When a surface Al atom (bonded to F and 4 O, and to N of the adsorbate; 1.7 Å below the adsorbate-free surface's top heavy atom) beside intact adsorbed SiMe2(NMe2)2 on am-Al<sub>2</sub>O<sub>3</sub> with a surface F concentration of 7.2 at./nm² (coverage = 0.90/nm2) is calculated with PBEsol ΔSCF on r2SCAN+rVV10 geometries (remark: its lab check passed, but had no case like this; one small patch, and a learned potential made the glass; the surface is metastable, as it has a lower form; its calibration, in a metal, may not carry over), the core-level Al 2p3/2 binding energy (from the vacuum level of the adsorbate-free surface, calibrated to one measured line) is 81.43 eV.